Formula, Case, Theory, Remark, Result
the aqueous cleavage of the Si-C bond of Si(OH)3-CH2SiH3 (a cluster model of SiC or SiCO) by HF, "no further explicit waters, etchant at 1 mol/L, an alternative to the lowest path found, direct path with no adduct", DLPNO-CCSD(T)/CBS//B3LYP-D4 plus ωB97M-V/SMD solvation, this method missed its lab check, activation free energy at 25 °C (largest rise from the reactants or any earlier minimum) 172.7 kJ/mol
aqueous cleavage of the Si-Si bond of SiH2(OH)-SiH2PH2 (a cluster model of phosphorus-doped silicon) by water, "3 further explicit waters, in pure water, an alternative to the lowest path found, associative path", PBE0-D3(BJ)/SMD//B3LYP-D4, this method missed its lab check, activation free energy at 25 °C (largest rise from the reactants or any earlier minimum) 99.4 kJ/mol
NH3-assisted hydrolysis of the Ga–N bond in the GaN cluster model Ga(OH)2(H2O)-NHGa(OH)2(H2O) in aqueous solution, "3 further explicit waters, etchant at 1 mol/L, hydrolysis", PBE0-D3(BJ)/SMD//B3LYP-D4, "this method missed its lab check; the metal has fewer neighbors than in many solids, so may react far more easily than its film; the metal may hold too few waters; ωB97M-V's barriers on metals are below measured ones; forms with a further bridge, which can be much lower, were left out", "activation free energy at 25 °C (largest rise from the reactants or any earlier minimum) 67.5 kJ/mol; log10 k (Eyring, per bond, k in s⁻¹, 25 °C, 1 M etchant) 1.0"
hydrolysis of the Ge–Si bond in the SiGe cluster model GeH3-SiH3 by H2O in aqueous solution, "3 further explicit waters, in pure water, an alternative to the lowest path found, direct path with no adduct", ωB97M-V/SMD//B3LYP-D4, this method missed its lab check; ωB97M-V's barriers for Ge and SiGe are far above those from measured etch rates, activation free energy at 25 °C (largest rise from the reactants or any earlier minimum) 196.6 kJ/mol
breaking of the silicon-silicon bond in Si(SiH3)(OH)2-SiH3 (a molecular model of silicon) by liquid water, "3 further explicit waters, in pure water, direct path with no adduct", ωB97M-V/SMD//B3LYP-D4, this method missed its lab check, activation free energy at 25 °C (largest rise from the reactants or any earlier minimum) 86.9 kJ/mol; log10 of the Eyring rate constant per bond (s⁻¹) in pure water at 25 °C -2.4
Si-C bond breaking by aqueous F⁻ etchant on SiC or SiCO (both represented by the Si(CH2SiH3)2(OH)-CH2SiH3 cluster), "3 further explicit waters, etchant at 1 mol/L, an alternative to the lowest path found, direct path with no adduct", ωB97M-V/SMD//B3LYP-D4, this method missed its lab check, activation free energy at 25 °C (largest rise from the reactants or any earlier minimum) 146.0 kJ/mol
"reaction in which peroxyacetic acid oxidizes the Si–Ge bond of Si(OSiH3)3-GeH3, a molecular model of SiGe underneath its native oxide, in water", "3 further explicit waters, etchant at 1 mol/L, multistep oxidation", ωB97M-V/SMD//B3LYP-D4, this method missed its lab check; ωB97M-V's barriers for Ge and SiGe are far above those from measured etch rates, "activation free energy at 25 °C (largest rise from the reactants or any earlier minimum) 86.4 kJ/mol; log10 k (Eyring, per bond, k in s⁻¹, 25 °C, 1 M etchant) -2.3; per-bond log_10(k_TST/L mol⁻¹ s⁻¹) at 25 °C in the dilute limit -2.3"
aqueous-phase scission of the silicon–oxygen bond in Si(OH)3-OSiH3 (a molecular model for SiO2) by the HF2⁻ ion, "2 further explicit waters, etchant at 1 mol/L, an alternative to the lowest path found, associative path", DLPNO-CCSD(T)/CBS//B3LYP-D4 plus ωB97M-V/SMD solvation, this method missed its lab check, activation free energy at 25 °C (largest rise from the reactants or any earlier minimum) 48.4 kJ/mol
Si-Si bond cleavage by aqueous OH⁻ in the Si(OSiH3)3-SiH3 cluster model of silicon beneath its native oxide, "3 further explicit waters, etchant at 1 mol/L, associative path", PBE0-D3(BJ)/SMD//B3LYP-D4, this method missed its lab check, "activation free energy at 25 °C (largest rise from the reactants or any earlier minimum) 47.1 kJ/mol; log10 k (Eyring, per bond, k in s⁻¹, 25 °C, 1 M etchant) 4.5"
reaction of liquid water with Si(GeH3)(SiH3)(OH)-H (a cluster model of SiGe) that breaks the Si-H bond, "3 further explicit waters, in pure water, an alternative to the lowest path found, associative path", ωB97M-V/SMD//B3LYP-D4, this method missed its lab check; a structure keeps a stray imaginary mode, activation free energy at 25 °C (largest rise from the reactants or any earlier minimum) 110.8 kJ/mol
aqueous cleavage of the Si-H bond of Si(AsH2)(SiH3)(OH)-H (a cluster model of silicon with arsenic) by F⁻, "3 further explicit waters, etchant at 1 mol/L, associative path", LC-ωPBE-D3(BJ)/SMD//B3LYP-D4, this method missed its lab check, "activation free energy at 25 °C (largest rise from the reactants or any earlier minimum) 96.1 kJ/mol; log10 k (Eyring, per bond, k in s⁻¹, 25 °C, 1 M etchant) -4.0"
aqueous Si-O scission with H3PO4 as the etching species (Si(OSiH3)3-OH cluster for SiO2), "3 further explicit waters, etchant at 1 mol/L, an alternative to the lowest path found, associative path", r²SCAN-D4/SMD//B3LYP-D4, this method missed its lab check, activation free energy at 25 °C (largest rise from the reactants or any earlier minimum) 64.7 kJ/mol
aqueous reaction of H3PO4 with the In-silicate model cluster [In(OH)3-OSi(OH)3]⁻ to break the In-O bond, "3 further explicit waters, etchant at 1 mol/L, a path on which the metal first binds the new group", r²SCAN-D4/SMD//B3LYP-D4, "this method missed its lab check; the metal has fewer neighbors than in many solids, so may react far more easily than its film; the metal may hold too few waters; ωB97M-V's barriers on metals are below measured ones; forms with a further bridge, which can be much lower, were left out", "Gibbs free energy barrier at 25 °C (largest rise from the reactants or any preceding minimum, including off-path minima) 37.4 kJ/mol; log10 k (Eyring, per bond, k in s⁻¹, 25 °C, 1 M etchant) 6.2"
H3O⁺-promoted Si–N hydrolysis of the hydrogen-rich nitride or polysilazane cluster model SiH(NH2)2-NHSiH3 in water, "3 further explicit waters, etchant at 1 mol/L, associative path", LC-ωPBE-D3(BJ)/SMD//B3LYP-D4, "this method missed its lab check; probably overstates the barrier, as another protonated group would leave first; another path, with a much lower barrier, may be taken instead; ωB97M-V's Si-N barriers are far below those from measured etch rates", "activation free energy at 25 °C (largest rise from the reactants or any earlier minimum) 53.5 kJ/mol; log10 k (Eyring, per bond, k in s⁻¹, 25 °C, 1 M etchant) 3.4"
the aqueous cleavage of the Ti-N bond of Ti(OH)3-NHTi(OH)3 (a cluster model of the oxidised surface of a nitride of Ti) by NH3, "3 further explicit waters, etchant at 1 mol/L, a path on which the metal first binds the new group", ωB97M-V/C-PCM//B3LYP-D4, "this method missed its lab check; the metal has fewer neighbors than in many solids, so may react far more easily than its film; the metal may hold too few waters; ωB97M-V's barriers on metals are below measured ones; forms with a further bridge, which can be much lower, were left out", "activation free energy at 25 °C (largest rise from the reactants or any earlier minimum) 44.7 kJ/mol; log10 k (Eyring, per bond, k in s⁻¹, 25 °C, 1 M etchant) 5.0"
Si–O bond cleavage in SiF3-OSi(OH)3 (SiO2 cluster model) by HO2⁻ in aqueous solution with the anion's O–O bond left intact, "3 further explicit waters, etchant at 1 mol/L, associative path", r²SCAN-D4/SMD//B3LYP-D4, this method missed its lab check, "Gibbs free energy barrier at 25 °C (largest rise from the reactants or any preceding minimum, including off-path minima) 50.1 kJ/mol; log10 k (Eyring, per bond, k in s⁻¹, 25 °C, 1 M etchant) 4.0"